{"formula": "Y4AlSe2", "sg": "P2_1/m", "case": "neutral aluminum monovacancy, periodic cell with 28 atoms", "xc": "r2SCAN+SOC", "electronic DOS in a window of about ±0.4 eV centered on the Fermi energy [states/eV per atom]": 0.700}
{"formula": "Ba5CaSi12", "sg": "R3m", "case": "middle pair", "xc": "HSE06", "electronic DOS in a window of about ±0.4 eV centered on the Fermi energy [states/eV per atom]": 0.465}